Computed values

Formula  Space group  Case  lab value  Functional  Remark  Result
NaGaGe2O6  No. 15  -  -  revPBE+D3(BJ)  doubtful: it includes the strain energy of another functional's geometry  formation energy -1.7 eV/atom
WHfSe4  No. 8  -  -  optB88-vdW  -  volume 23 Å³/atom
RbLi4La (11-20)  No. 191  7.8 Å thick film  -  PBEsol  -  work function 2.7 eV
Sr2PtAgAs2  P-6m2  neutral Pt-on-Ag antisite, 24-atom cell  -  BLYP  doubtful: the average over energy may be far from the value at the Fermi level itself, and can even change the other way  density of states within about 0.4 eV of the Fermi level 0.382 states/eV per atom
orthorhombic NiGe (010)  No. 62  6.8 Å thick film  -  PET-OMat-S (machine-learned potential)  -  surface energy 1.4 J/m2
WMoSe4  P-3m1  Br substituting for Se (site 1 of 4), 1 in 24  -  PBE+D3(BJ)  doubtful  net spin moment of the cell 0.197 μB; largest spin moment on one atom 0.032 μB
NbSnS3Se  No. 156  Ta_{Nb} center, substituted fraction x = 1/4  -  rev-vdW-DF2  -  density of states within about 0.4 eV of the Fermi level 0.391 states/eV per atom
Si4C3Ge  No. 8  -  -  PBEsol  -  volume 13 Å³/atom
CuGaSSe  Cc  (010) surface, 11.7 Å film  -  PBE  -  electron affinity 4.2 eV
ordered CrBr0.5Cl2.5  -  free-standing 2D crystal  -  PW91  doubtful  electron affinity 4.9 eV
ZnSnBr6  No. 146  -  -  PBE+D3(BJ)  -  bulk modulus 15 GPa
LiCaN  No. 62  Ca_{Li}^× center, simulation box of 24 atoms  -  PBEsol  -  net spin moment of the cell 0.926 μB; largest spin moment on one atom 0.029 μB
NbSi2  No. 151  -  -  PBEsol  -  density of states within about 0.4 eV of the Fermi level 0.326 states/eV per atom
Co  Fm-3m  (110) surface, 6.2 Å film  -  LDA  -  magnetic moment 1.7 μB/atom
PdCo2 (10-10)  No. 194  3.6 Å thick film  -  PET-OMat-S (machine-learned potential)  -  surface energy 1.9 J/m2
Mg2Bi3SbO12  No. 35  -  -  HSE03  doubtful: it includes the strain energy of another functional's geometry  energy of mixing from MgBi2O6 and MgSb2O6 in the P42/mnm structure 3.816 meV/atom
ordered ZrS0.5Se0.5Te  No. 156  As_{Te} center (site 1 of 2), substituted fraction x = 1/8  -  LDA  -  density of states within about 0.4 eV of the Fermi level 0.426 states/eV per atom
ordered In0.5Al0.5S  -  free-standing 2D crystal  -  PBEsol  doubtful  electron affinity 4.8 eV
ordered Sn0.5Si0.25Ge0.25 (110)  No. 44  4.1 Å layer with hydrogen surface passivation  -  PBE  -  distance between the film's outermost nuclei other than H 3.919 Å; shortest distance between two atoms other than H 2.424 Å
ordered In0.75Ga0.25P  No. 38  Se_{P} center (next to 2 Ga and 2 In), 25% Se doping  -  r2SCAN  -  lattice constant a 4.223 Å; lattice constant b 8.241 Å; lattice constant c 11.96 Å; mean distance from the doped site to its 4 nearest neighbours 2.665 Å; change in volume per atom 6.906 %
Al (111)  -  16.2 Å thick film  Al (Fm-3m): mean surface energy = 1.14 J/m² (at 23-32% of melting temperature, possibly oxidized surface, void annealing)  PBE  -  surface energy 0.9 J/m2
1T-CrTe2  No. 164  free-standing 2D crystal, number of layers: 3  -  LDA  -  work function 5.4 eV
B2 MgSc (110)  No. 221  5.0 Å thick film  -  PBEsol  -  mean distance to the nearest neighbour 3.015 Å; distance between the film's outermost nuclei 3.221 Å; shortest distance between two atoms 3.013 Å
CoNi3  P63/mmc  (0001) surface, 8.0 Å film  -  LDA  -  density of states within about 0.2 eV of the Fermi level 1.453 states/eV per atom; spin polarisation near the Fermi level -75.45 %; largest spin moment on one atom 1.761 μB